First-principles data

At the HSE06 hybrid DFT level, a hydrogen–oxygen defect pair (H_{i}–O_{i}) in polar orthorhombic hafnium(IV) oxide [Pca21] (charge 0, spin 1/2, about C1 symmetry, nucleus: Hf with 8 O at 2.07 to 2.25 Å, 2.22 Å from the atom with the most spin) (remark: this charge is never the stable one; the electron may be partly the host's own) shows an integrated spin magnetization in the atom's Voronoi volume of -0.010 electrons, a spin-up minus spin-down s occupation in the atom's PAW sphere of -0.001 electrons, a PAW-sphere p spin population of the atom of -0.001 electrons and a Nd↑ − Nd↓ in the atom's PAW sphere of -0.010 electrons. At the DD-PBE0 on HSE06 geometries level, a fluorine–vacancy defect pair (FC–VSi) in 4H-carborundum (4H polytype, charge 0, spin 1/2, on the hexagonal site of C and the quasi-cubic site of Si, about C1 symmetry, nucleus: Si with 4 C at 1.83 to 1.90 Å, 1.83 Å from the atom with the most spin, the 2nd highest in isotropic coupling's size of 3 such) shows an integrated spin magnetization in the atom's Voronoi volume of 0.004 electrons. At the PBEsol on HSE06 geometries level, an indium–vacancy defect pair (InSi–VSi) in diamond cubic elemental silicon (charge 0, spin 1/2, about C2h symmetry, nucleus: Si with 3 Si at 2.34 to 2.39 Å and 1 In at 2.86 Å, 3.81 Å from the atom with the most spin, mean of 4 alike) (remark: sensitive to the k-mesh) shows an integrated spin magnetization in the atom's Voronoi volume of 0.044 electrons. At the r2SCAN on HSE06 geometries level, Al on Si's site next to interstitial H in α-quartz SiO2 [P3221] (charge +1, spin 1/2, about C1 symmetry, nucleus: Si with 4 O at 1.60 to 1.61 Å, 3.66 Å from the atom with the most spin) (remark: HSE06, which gave the structure, may spread the hole too far) shows an integrated spin magnetization in the atom's Voronoi volume of -0.004 electrons. At the HSE06 hybrid DFT level, P on N's site in beta-Si3N4 [P63/m] (charge +1, spin 1/2, on the N site with 3 Si at a mean 1.73 Å, about C3h symmetry, nucleus: Si with 4 N at 1.73 to 1.76 Å, 3.38 Å from the atom with the most spin, mean of 6 alike) (remark: this charge is never the stable one) shows an integrated spin magnetization in the atom's Voronoi volume of 0.000 electrons.